First-principles data

## orthorhombic Mn$_{8}$Al$_{3}$B$_{6}$ in Cmmm, No. 65
r2SCAN results
formation energy: -0.39 eV per atom

## cubic LuScRuPt in F$\bar{4}$3m, No. 216
r2SCAN results
formation energy: -0.96 eV per atom

## rhombohedral Fe$_{4}$Al in R$\bar{3}$m, No. 166
r2SCAN results
formation energy: -0.15 eV per atom

## elpasolite K$_{2}$LiAlH$_{6}$
r2SCAN results
formation energy: -0.36 eV per atom

## monoclinic CaAlTaO$_{5}$ in C2/c, No. 15
r2SCAN results
formation energy: -3.32 eV per atom

## LaOBr in P4/nmm
r2SCAN results
formation energy: -3.29 eV per atom

## monoclinic Sr$_{3}$UO$_{6}$ in P2$_{1}$/c, No. 14
r2SCAN results
formation energy: -3.35 eV per atom
expt.: Sr3UO6 (P21): formation enthalpy -760.2 kcal/mol (298 K, solution calorimetry)

## antiperovskite Sc$_{3}$InC
r2SCAN results
formation energy: -0.81 eV per atom

## hexagonal KIO$_{3}$ in P6$_{3}$, No. 173
r2SCAN results
formation energy: -0.91 eV per atom
expt.: KIO3 (monoclinic): formation enthalpy -121.5 kcal/mol, or -1.054 eV/atom (298 K)

## α-LiGaO$_{2}$
HSE06 results
formation energy: -2.05 eV per atom

## Tl2Mn2O7 in Fd-3m
r2SCAN+U results
formation energy: -1.43 eV per atom

## Ca2Pd3Zn in R-3m
PBEsol results
formation energy: -0.71 eV per atom

## cubic Mg$_{2}$RuH$_{6}$ in Fm$\bar{3}$m, No. 225
r2SCAN+rVV10 results
formation energy: -0.41 eV per atom

## monoclinic CsSb(CO$_{3}$)F$_{2}$ in P2$_{1}$, No. 4
r2SCAN results
formation energy: -2.01 eV per atom

## cubic SrYS$_{2}$ in Fd$\bar{3}$m, No. 227
r2SCAN results
formation energy: -2.34 eV per atom

## orthorhombic NiSi$_{2}$P$_{3}$ in Cmc2$_{1}$, No. 36
r2SCAN results
formation energy: -0.29 eV per atom

## orthorhombic TiMoSi$_{4}$ in F222, No. 22
r2SCAN results
formation energy: -0.47 eV per atom

## tetragonal LaCuSb$_{2}$ in P4/nmm, No. 129
r2SCAN results
formation energy: -0.83 eV per atom

## monoclinic Li$_{2}$LaSiN$_{3}$ in C2/m, No. 12
r2SCAN results
formation energy: -1.14 eV per atom

## monoclinic K$_{2}$AgIn$_{3}$Se$_{6}$ in C2/c, No. 15
r2SCAN+rVV10 results
formation energy: -0.91 eV per atom

## triclinic MgGa$_{2}$Br$_{8}$ in P$\bar{1}$, No. 2
r2SCAN+rVV10 results
formation energy: -1.13 eV per atom

## tetragonal ThBiSb in P4/nmm, No. 129
r2SCAN+rVV10 results
formation energy: -0.84 eV per atom

## monoclinic Cs$_{3}$H(SH)$_{2}$ in C2/m, No. 12
r2SCAN+rVV10 results
formation energy: -0.78 eV per atom

## cubic CdSc$_{2}$S$_{4}$ in Fd$\bar{3}$m, No. 227
r2SCAN results
formation energy: -1.82 eV per atom